{"formula": "rutile magnesium difluoride", "case": "substitutional Ge impurity at the Mg site", "xc": "DD-RSH-CAM", "shortest Ge–F bond length, q = -2 [Å]": 2.25, "magnitude of the Ge displacement from its lattice site for defect charge -2 [Å]": 0.03}
{"formula": "Ce-doped Pbcn HfO2 (6.25 cat.% Ce)", "case": "polar-phase (111) in-plane lattice, ε∥ = +1%, this phase in its lowest-energy epitaxial orientation, single quasirandom Hf30Ce2O64 supercell", "xc": "HSE06 on r²SCAN+rVV10 geometries", "remark": "not checked against measurements", "highest occupied level relative to that of the polar Pca2_1 film, aligned at the anions [eV]": -0.21, "CBO with respect to the polar Pca21 film, aligned at the anions [eV]": -0.12}
{"formula": "CH3N(CH2)NH2* dissociation to CH2N(CH2)NH2* + H* at the (111) surface of copper", "xc": "optB88-vdW//rev-vdW-DF2", "remark": "the same calculation in rev-vdW-DF2 missed its lab check", "forward barrier Ea,fwd, referenced to the adsorbed reactant [eV]": 1.00}
{"formula": "monoclinic HfO2", "sg": "P21/c", "case": "As on O's site, charge 0, spin 1/2, on the O site with 3 Hf at a mean 2.08 Å, about C1 symmetry, nucleus: O with 3 Hf at 2.02 to 2.27 Å, 2.64 Å from the atom with the most spin", "xc": "HSE06", "remark": "this charge is never the stable one", "isotropic part of the ¹⁷O hyperfine tensor [MHz]": -19.9, "¹⁷O anisotropic HFCC A_aniso (A∥ = A_iso + 2A_aniso) [MHz]": -11.0, "electric quadrupole interaction constant eQV_zz/h of O-17 [MHz]": 0.81, "electric field gradient asymmetry parameter": 0.53, "Voronoi spin population of the atom [electrons]": 0.070, "s-orbital spin population in the atom's PAW sphere [electrons]": 0.003}
{"formula": "Rh_i in amorphous Al2O3", "case": "charge: +1, configurational average over supercells", "xc": "r2SCAN", "remark": "not checked against measurements; a learned potential made the glass; a lower path may be missing", "barrier for 10 Å migration out of its deepest site [eV]": 2.85}
{"formula": "H-passivated Si(001)-(2×1)", "case": "reaction SiHCl(g) + H* → SiH2Cl* (insertion in a surface bond) at a surface Ge atom next to Ge, lateral cell area of 2.36 nm²", "xc": "transition-state theory on RPBE//r²SCAN+rVV10", "remark": "not checked against measurements; a lower path may exist", "base-10 logarithm of the per-site rate (s⁻¹, per free site) of barrier crossing from the gas at 1 Torr and 400 °C": 2.4, "base-10 logarithm of the per-site rate (s⁻¹, per free site) of barrier crossing from the gas at 1 Torr and 600 °C": 2.4, "base-10 logarithm of the per-site rate (s⁻¹, per free site) of barrier crossing from the gas at 1 Torr and 800 °C": 2.5, "base-10 logarithm of the per-site rate (s⁻¹, per free site) of barrier crossing from the gas at 1 Torr and 1000 °C": 2.5}
{"formula": "the gas-phase reaction GeMe3(CH2tBu) → GeMe3 + CH2tBu", "xc": "a collision-limit estimate on PBE0-D3(BJ)", "remark": "not checked against measurements", "maximum possible log10 k∞ at 200 °C, k∞ in s⁻¹": -14.0, "maximum possible log10 k∞ at 300 °C, k∞ in s⁻¹": -8.0, "maximum possible log10 k∞ at 400 °C, k∞ in s⁻¹": -3.8}
{"formula": "H-passivated Si(001)-(2×1)", "case": "reaction BCl3(g) + H* → BCl2* + HCl(g) (exchange with a surface group; the two bonds swap partners) at a surface Si atom, lateral cell area of 2.36 nm²", "xc": "HSE06-D3(BJ)//r²SCAN+rVV10", "remark": "not checked against measurements", "activation barrier relative to the adsorbed state [eV]": 1.45, "transition state energy with respect to the isolated reactants [eV]": 1.10, "reverse barrier from the adsorbed products [eV]": 0.86, "effective energy barrier including the desorption step (largest climb from any state to any later state) [eV]": 1.45}
{"formula": "gas-phase ion-pair formation e⁻ + Fe(allyl) → Fe⁺ + allyl⁻ + e⁻", "xc": "ωB97M-V//ωB97X-D3(BJ)", "remark": "not checked against measurements; a ground state's spin is unsure", "minimum energy thermochemically required for the reaction at 0 K [eV]": 8.67}
{"formula": "Si_i in amorphous TaN", "case": "initially placed in the largest voids and relaxed, averaged over sites", "xc": "PBEsol on r²SCAN geometries", "remark": "not checked against measurements; a learned potential made the glass; the glass settled further at some sites", "solution energy with bulk silicon as the reference state [eV]": 0.20}
{"formula": "InGaZnO4 (amorphous, low density, 4.75 g/cm³)", "case": "O atom (bonded to 2 In and 1 Zn; 2.90 Å from the defect) at interstitial H (charge -1; as H on metal; nearest metals Zn at 1.6 Å, In at 2.1 Å, Zn at 2.1 Å, Ga at 3.0 Å and In at 3.2 Å)", "xc": "r2SCAN", "remark": "such values missed their lab check; a learned potential made the glass; usually not the lowest form at this charge", "NQCC C_Q for ¹⁷O [MHz]": -5.49, "quadrupolar asymmetry parameter ηQ": 0.80}
{"formula": "a single Ru adatom at a close-packed step of Rh(100)", "xc": "transition-state theory on RPBE with PBEsol's prefactor", "remark": "the same calculation in r2SCAN+rVV10 missed its lab check on barriers; functionals disagree on its spin", "per-path rate constant for interlayer hopping down the step at 25 °C [s⁻¹]": 5.4e-10, "per-path rate constant for interlayer hopping down the step at 100 °C [s⁻¹]": 1.3e-05, "per-path rate constant for interlayer hopping down the step at 250 °C [s⁻¹]": 1.2, "per-path rate constant for interlayer hopping down the step at 400 °C [s⁻¹]": 720}